Crystal & Space group & System & Theory & Result & experiment \\
\hline
galena (lead sulphide) & Fm$\bar{3}$m & biaxial ε$_∥$ = +3%, (001) plane & PBEsol & min. optical phonon freq. at Γ (imag. as negative) -50.73 cm⁻¹ & - \\
2H-copper(I) aluminate & - & - & PET-OMAD-S (machine-learned potential) & Voigt–Reuss–Hill shear modulus 76.60 GPa; modulus of elasticity (Hill average) 201.2 GPa; elastic stiffness constant C$_{11}$ 293.5 GPa; elastic stiffness constant C$_{12}$ 80.44 GPa; elastic stiffness constant C$_{13}$ 93.28 GPa; elastic stiffness constant C$_{33}$ 570.5 GPa & - \\
AuRbTe & P6$_3$/mmc & - & PET-OMAD-S (machine-learned potential) & K$_0$ 30 GPa & - \\
Cd2HgSSe2 & I-4m2 & - & Stillinger-Weber (force field) & elastic stiffness constant C$_{44}$ 33.23 GPa; ν$_{VRH}$ 0.276; v$_L$ (polycrystal) 3.855 km/s; isotropic aggregate V$_S$ 2.146 km/s; Debye temperature (elastic) 237.5 K & - \\
cadmium germanium diphosphide chalcopyrite & - & - & PBEsol & conduction-band effective mass 0.07 m0 & - \\
L12 In$_3$Y & - & biaxial ε$_∥$ = +0.5%, (001) plane & PBE+SOC & N(E) within ~0.2 eV of E$_F$ 0.450 states/eV per atom; mean Fermi velocity ⟨v$_F$⟩ 6.987 10⁵ m/s & - \\
BeCd$_2$SeTe$_2$ & I$\bar{4}$m2 & - & PBEsol & directionally averaged hole effective mass (harmonic mean) 0.210 m0; Voigt–Reuss–Hill shear modulus 20.02 GPa; modulus of elasticity (Hill average) 53.05 GPa; elastic stiffness constant C$_{11}$ 79.93 GPa; elastic stiffness constant C$_{12}$ 26.16 GPa & - \\
AlSb & F-43m & at 6 GPa & HSE06 & computed E$_g$ 1.5 eV & AlSb (F-43m) at ambient pressure: band gap = 1.58 eV (indirect) \\